Crystal & Symmetry & System & Theory & Remark & Result \\
\hline
aqueous oxidation of the Si-P bond of SiH2(OH)-PH2 (a cluster model of phosphorus-doped silicon) by peracetic acid & - & 3 further explicit waters, etchant at 1 mol/L, multistep oxidation & ωB97M-V/C-PCM//B3LYP-D4 & this method missed its lab check; the change with temperature is unreliable; B3LYP-D4 and ωB97M-V disagree, so the saddle may be misplaced & common logarithm of the transition-state theory (TST) rate per bond per second in 1 molar etchant at 80 °C -2.1 \\
aluminium nitride & - & Si dopant on a N site (Si(N)), net spin 0 μB at charge +5 and 1 μB at charge +4, in a metastable form at charge +4 & DD-r2SCAN & the same atoms are lower as another defect; it has rearranged away from the named sites; one charge is never the lowest (negative U); an unsure charge correction & (5+/4+) defect level above the top of the valence band 2.47 eV; (5+/4+) defect level below the bottom of the conduction band 4.18 eV \\
wurtzite GaN with Sc on 33.3% of the cation sites & - & stress-free, one quasi-random Ga32Sc16N48 cell, single domain & r2SCAN+rVV10 & - & frozen-ion piezoelectric stress coefficient e33 -0.88 C/m2; e33, ionic part 2.63 C/m2; elastic constant C33 without internal-strain relaxation 359 GPa \\
amorphous Al2O3 with 7.2 OH per nm² & - & reaction [C2H5S]* + MoO2Cl2 → Cl* + [C2H5S]MoO2Cl at a full inhibitor layer of ethanethiol (bound by EtSH + OH* → C2H5S* + H2O; 4.5 per nm²), less one molecule per cell,, 1.11 nm² cell & r2SCAN+rVV10 & one patch of a glass that a learned potential made; the slab has a lower form & Bader charge of the reacting Al atom at the transition state 2.56 e; Bader charge of the reacting S atom at the transition state -0.50 e; Bader charge of the reacting Mo atom at the transition state 2.39 e; Bader charge of the reacting Cl atom at the transition state -0.76 e \\
gallium mononitride & #186 & silicon at a substitutional nitrogen site at the extrinsic stacking fault on the (0001) plane, charge -1 & HSE06 on r2SCAN geometries & not checked against measurements & dopant segregation energy at the site closest to the fault plane, taken from the side of the polar fault with the lower dopant energy, negative values meaning segregation is favored -0.054 eV; dopant segregation energy at the most favorable site near the fault, taken from the side of the polar fault with the lower dopant energy, negative values meaning segregation is favored -0.082 eV \\
Cu_6 on clean β-Mo2N(001) & - & lowest form found, unreacted with the surface & r2SCAN+rVV10 & this method missed its lab check; the slab's magnetism may be an artefact; a cluster changed between flat and heaped in this method; the heaped form may be barely stable, or a saddle; the flat form isn't level & energy gain per atom on clustering of isolated adatoms (positive if clustering is favorable) 0.18 eV; reaction energy for cluster(N) → cluster(N−1) + isolated adatom, all adsorbed 0.12 eV; energy per atom relative to the bulk metal 0.42 eV; binding energy per atom relative to free atoms (positive = bound) 3.72 eV; splitting energy into 4-atom + 2-atom adsorbed clusters 0.98 eV; splitting energy into 3-atom + 3-atom adsorbed clusters 0.73 eV \\
chlorine–scandium neutral-atom pair in isolation & - & lowest electronic state found, spin-unrestricted & scalar-relativistic r2SCAN & - & number of excess majority-spin electrons at a distance of 1.4 Å 0.00; number of excess majority-spin electrons at a distance of 1.5 Å 0.00; number of excess majority-spin electrons at a distance of 1.6 Å 0.00; number of excess majority-spin electrons at a distance of 1.8 Å 0.00; number of excess majority-spin electrons at a distance of 2 Å 2 \\
alpha-quartz silicon(IV) oxide & - & C interstitial (C(i)), charge -2, C1 symmetry & PBEsol at r2SCAN's lattice & - & C-O bond distance at the defect site 1.439 Å \\
La2InSi2 & Pbam & r2SCAN structure, axes c < a < b & GGA-PBEsol & - & Sharvin conductance per unit area through the (001) plane 0.328 ×10¹⁵ S/m²; Sharvin conductance per unit area through the (100) plane 0.150 ×10¹⁵ S/m²; Sharvin conductance per unit area through the (010) plane 0.182 ×10¹⁵ S/m²; Sharvin conductance per unit area through the (110) plane 0.158 ×10¹⁵ S/m²; Sharvin conductance per unit area through the (101) plane 0.291 ×10¹⁵ S/m²; Sharvin conductance per unit area through the (011) plane 0.318 ×10¹⁵ S/m² \\
a-InGaZnO4 (cooling rate 270 K/ps) & - & O atom (bonded to 1 In and 2 Ga; 3.17 Å from the defect) at an O vacancy (charge +2; the missing O was bonded to 1 In, 1 Ga and 2 Zn; nearest metals In at 2.2 Å, Ga at 2.4 Å, Zn at 2.4 Å, Zn at 2.5 Å and In at 3.6 Å) & HSE06 on r2SCAN geometries & such values missed their lab check; a learned potential made the glass & NQCC C_Q for ¹⁷O 6.18 MHz \\
bare MgO(100) & - & Si atom (bonded to 4 F, and to O of the surface) of intact adsorbed SiF4, coverage 0.71 per nm² & PBEsol ΔSCF on r2SCAN+rVV10 geometries & its lab check passed, but had no case like this & silicon 2p3/2 ionisation energy referred to the adsorbate-free surface's vacuum level after calibration against a single measured line 108.54 eV \\
monoclinic (P21/c) HfO2 with Si on 6.25% of the cation sites and uncompensated vacancies on 3.12% of the O sites & - & stress-free, one quasi-random Hf30Si2O62 cell & r2SCAN+rVV10 & not checked against measurements & ΔE relative to the polar Pca2_1 phase -58.8 meV per formula unit \\
atomic Br adsorbed on Mo(321) & - & - & rev-vdW-DF2 & this method missed its lab check & adsorption energy E_ads (negative = bound) -4.24 eV; E_f (vs. HBr(g), H2(g)) -2.56 eV \\
β-Ga2O3 film (C2/m phase, (001) orientation, free-standing, 6 cation layers) & - & indexed on a 12.2 × 3.0 × 5.8 Å cell, 2×1 cell, with 1 H2O taken up on each face per 37 Å² cell & r2SCAN+rVV10 & not checked against measurements & surface stress along the 6.08 Å cell edge (tensile positive) 3.45 N/m; surface stress perpendicular to the 6.08 Å cell edge (tensile positive) -0.98 N/m; absolute value of the shear surface stress τxy with x parallel to the 6.08 Å lattice vector 0.07 N/m \\
amorphous oxide with a metal composition of In:Ga:Zn = 3:1:2 & - & In atom (bonded to 5 O at 2.06 to 2.31 Å), defect-free, quenched sample 5 & LAK on r2SCAN geometries & such values missed their lab check, which had only other elements; a learned potential made the glass; the sign means little, as η is near 1 & ¹¹⁵In NMR quadrupolar coupling parameter C_Q 120 MHz \\
substitutional Sn on the Al site at the 180° domain wall lying in the (10-10) plane of wurtzite AlN & - & the zigzag inversion boundary IDB*, charge +1, one defect per 93 Å² of wall & HSE06 on r2SCAN+rVV10 geometries & not checked against measurements; uncorrected for its images' field, which can attract the wall & E_bind (defect–wall, positive when attractive) 0.014 eV; magnitude of the defect energy difference between the two domains 0.000 eV \\